Computed values

crystal; space group; system; theory; remark; net moment [μB/atom]; experiment
HfCrNO; R3m; -; LDA; -; 0.25; -
cesium manganese triiodide (CsMnI₃); P6₃/mmc, no. 194; -; PBE; -; 0.00; -
Co₂InNi; I4/mmm, no. 139; (001) plane strained biaxially by -1.2%; r2SCAN; -; 0.98; -
β-Fe₂O₅P; -; under 2.5 GPa pressure; r2SCAN; -; 0.00; -
B₂BaCo₂O₆; I4/mcm, no. 140; -; r2SCAN; -; 0.00; -
CoRu; C2/m, no. 12; -; PBEsol; -; 0.48; -
siderite (FeCO3); R-3c; +1% biaxial strain in the (11-20) plane; PBEsol; -; 0.80; -
IrRu3; Cmmm; at 4 GPa; LAK; -; 0.89; -
CrMo₃N₄; C2/m, no. 12; under 10 GPa pressure; PBEsol; -; 0.00; -
sodium ferrate(V) (Na₃FeO₄); Pmn2₁, no. 31; (001) plane strained biaxially by +0.8%; LDA; -; 0.38; -
Au₂Mn; I4/mmm, no. 139; (001) plane strained biaxially by +3%; PBEsol; -; 1.33; unstrained Au2Mn (tetragonal, I4/mmm): saturation moment per atom 1.13 μB (in a saturating field, field-induced ferromagnetic state, fields up to 300 kOe, pulsed-field magnetization)
CdCu₃O₄; P3m1, no. 156; -; PBE+U; -; 0.37; -
S₄SnV; P3m1, no. 156; -; LDA (VWN); -; 0.17; -
O₆PbRu₂Sr; I4̄2m, no. 121; (110) plane strained biaxially by +1%; PBEsol; -; 0.31; -
CrLa₂O₆V; P4/mmm, no. 123; -; PBE+U; -; 0.50; -
FeNbO₆Pb₂; P4/mmm, no. 123; -; PBE; -; 0.42; -
dichromium pentafluoride (Cr₂F₅); C2/c, no. 15; -; rSCAN; -; 1.00; -
CuO₆SbSr₂; Fm3̄m, no. 225; uniaxial strain ∥ [001]: +1%; PBEsol; -; 0.00; -
elemental iron (Fe); I4/mmm, no. 139; uniaxial strain ∥ [100]: -0.8%; PBEsol; -; 0.00; Fe (bct, I4/mmm): saturation moment per atom 2.2 μB (40 K, 0.8 nm film on MgO(001), Au capped, polarised neutron reflection)
Fe₄HfY; F4̄3m, no. 216; FM; r2SCAN; -; 1.13; -
CoH₂O₂; C2/m, no. 12; -; PBE0; -; 0.00; -
As₃CoPtTa; Pmc2₁, no. 26; -; PBE; -; 0.00; -
Li₂Ni₃O₈Sb; R3̄m, no. 166; -; r2SCAN; -; 0.21; -
Co₅NiPd; Cm, no. 8; (001) plane strained biaxially by -2%; PBE; -; 1.34; -
diiron silicide (Fe₂Si); P6₃/mmc, no. 194; -; PBEsol; -; 1.05; -
Pb2FeTaO6; P4/mmm; +5.4% shear strain between [110] and [001]; PBEsol; not the ground state; 0.38; -
Co₂Mo; Fd3̄m, no. 227; at the lattice parameters of TiCo₂; PBE; doubtful; 0.64; -
Fe₂O₆PbSr; P4/mmm, no. 123; -; r2SCAN; -; 0.78; -
FeNi₅Pt₂; P4/mmm, no. 123; (001) in-plane biaxial strain of +1.5%, no out-of-plane cell relaxation; PBEsol; -; 0.85; -
manganese diboride (MnB₂); P6/mmm, no. 191; (0001) plane strained biaxially by +2.25%; LDA; -; 0.00; unstrained MnB2 (AlB2 type, P6/mmm): saturation moment per atom 0.0633 μB
As₂BaCo₂; I4/mmm, no. 139; (001) plane strained biaxially by +1.5%; PBEsol; -; 0.13; -
Ti2CrS2Se4; P3m1; -; LDA; -; 0.24; -